formula	space group	case	method	remark	result
beta-Ga2O3	C2/m	P on O's site, on the O site with 3 Ga neighbours at a mean 1.91 Å, net spin 1 μB at charge +2 and 0 μB at charge +1, in a metastable form at charge +1	HSE06 hybrid DFT	one charge is never the lowest (negative U); such barriers missed their lab check, and real ones can be far lower	ΔEb for electron capture, q = +2 (classical, from potential energy curves along the configuration coordinate) 0.18 eV; Marcus barrier for electron capture in charge state +2 0.18 eV
4H-SiC	-	antisite C on the Si sublattice neighboring F on the C site (C_Si–F_C), hk configuration, Si(h) and C(k) sites, total magnetic moment 1 μ_B for q = 0 and 0 μ_B for q = -1	HISS	from an extrapolated curve; such barriers missed their lab check, and real ones can be far lower	hole capture barrier Eb (classical, CCD, initial charge state q = -1) 1.68 eV
β-Si3N4	-	Tc on the Si site (Tc_Si), spin state with total moment 1 μB for defect charge 0 and 0 μB for defect charge -1	HSE06 hybrid DFT	such barriers missed their lab check, and real ones can be far lower	ΔEb for electron capture, q = 0 (classical, from potential energy curves along the configuration coordinate) 1.56 eV; Marcus barrier for electron capture in charge state 0 1.49 eV; hole capture barrier from Marcus theory (initial charge state -1) 2.21 eV
monoclinic ZrO2	P21/c	Pd on the Zr site (Pd_Zr), spin state with total moment 1 μB for defect charge +1 and 0 μB for defect charge 0	HSE06 hybrid DFT	the same atoms are lower as another defect; the host also self-traps holes; from an extrapolated curve; such barriers missed their lab check, and real ones can be far lower	hole capture barrier Eb (classical, CCD, initial charge state q = 0) 0.03 eV; hole capture barrier from Marcus theory (initial charge state 0) 0.03 eV
ZnSe	-	missing Se atom (V_Se), spin state with total moment 0 μB for defect charge +2 and 1 μB for defect charge +1	HISS	one charge is never the lowest (negative U); one vibration describes it poorly; from an extrapolated curve; such barriers missed their lab check, and real ones can be far lower	ΔEb for electron capture, q = +2 (classical, from potential energy curves along the configuration coordinate) 0.01 eV; Marcus barrier for electron capture in charge state +2 0.02 eV; hole capture barrier Eb (classical, CCD, initial charge state q = +1) 0.30 eV; hole capture barrier from Marcus theory (initial charge state +1) 0.46 eV
AlN	-	Sb on the N site (Sb_N), spin state with total moment 3 μB for defect charge +3 and 2 μB for defect charge +2	DD-r²SCAN	the spin is unsure; such barriers missed their lab check, and real ones can be far lower	hole capture barrier Eb (classical, CCD, initial charge state q = +2) 0.18 eV; hole capture barrier from Marcus theory (initial charge state +2) 0.13 eV
o-HfO2	Pca21	C on the O site (C_O), on O bonded to 4 Hf at 2.18 Å on average, magnetization 1 μB per cell at charge +5 and 0 μB per cell at charge +4	HSE06 hybrid DFT	it has rearranged away from the named sites; one charge is never the lowest (negative U); an unsure charge correction; a lower structure may be missing; such barriers missed their lab check, and real ones can be far lower	ΔEb for electron capture, q = +5 (classical, from potential energy curves along the configuration coordinate) 1.79 eV; Marcus barrier for electron capture in charge state +5 1.26 eV; hole capture barrier Eb (classical, CCD, initial charge state q = +4) 0.00 eV; hole capture barrier from Marcus theory (initial charge state +4) 0.00 eV
α-Al2O3	-	Te on the O site (Te_O), spin state with total moment 1 μB for defect charge -1 and 0 μB for defect charge -2	r2SCAN meta-GGA	one charge is never the lowest (negative U); such barriers missed their lab check, and real ones can be far lower	ΔEb for electron capture, q = -1 (classical, from potential energy curves along the configuration coordinate) 0.35 eV
α-quartz GeO2	P3121	missing O atom (V_O), spin state with total moment 0 μB for defect charge +2 and 1 μB for defect charge +1	HISS	one charge is never the lowest (negative U); one vibration describes it poorly; an unsure charge correction; the carrier changes its orbital on the way; such barriers missed their lab check, and real ones can be far lower	hole capture barrier Eb (classical, CCD, initial charge state q = +1) 0.65 eV
HfZrO4	Pc	Sb on the Hf site (Sb_Hf), spin state with total moment 0 μB for defect charge +1 and 1 μB for defect charge 0	r2SCAN meta-GGA	one charge is never the lowest (negative U); the host also self-traps holes; such barriers missed their lab check, and real ones can be far lower	hole capture barrier Eb (classical, CCD, initial charge state q = 0) 0.57 eV; hole capture barrier from Marcus theory (initial charge state 0) 0.40 eV
rutile (TiO2)	-	H at an interstitial site (H_i), spin state with total moment 0 μB for defect charge +1 and 1 μB for defect charge 0	HISS	depends on the cell's size; from an extrapolated curve; such barriers missed their lab check, and real ones can be far lower	ΔEb for electron capture, q = +1 (classical, from potential energy curves along the configuration coordinate) 0.05 eV; Marcus barrier for electron capture in charge state +1 0.04 eV
bixbyite In2O3	Ia-3	Na on the In site (Na_In), on In bonded to 6 O at 2.18 Å on average, magnetization 1 μB per cell at charge -1 and 0 μB per cell at charge -2	HSE06 hybrid DFT	one charge is never the lowest (negative U); the host also self-traps holes; from an extrapolated curve; such barriers missed their lab check, and real ones can be far lower	hole capture barrier Eb (classical, CCD, initial charge state q = -2) 0.04 eV; hole capture barrier from Marcus theory (initial charge state -2) 0.01 eV